{"formula": "4H-SiC", "case": "Al_Si-Cl_C complex, 4H polytype, charge -2, on the C site with 4 Si at 1.88 to 1.90 Å and the Si site with 4 C at 1.88 to 1.89 Å, atom: Cl with 3 Si at 2.15 to 2.61 Å and 1 Al at 2.23 Å, part of the defect", "xc": "HSE06 ΔSCF on r2SCAN geometries", "remark": "such values missed their lab check, which had only other elements", "Cl 2p core-level binding energy shift relative to substitutional Cl on the C site in charge state +3 [eV]": -3.05}